Crystal  System  Functional  Maximum Cl–Si–O valence angle [deg]
gaseous SiCl3(OMe)  name: trichloro(methoxy)silane  ωB97X-D3(BJ)  111
gaseous SiCl3(OH)⁻  doublet, anion of: trichloro(hydroxy)silane  ωB97X-D3(BJ)  107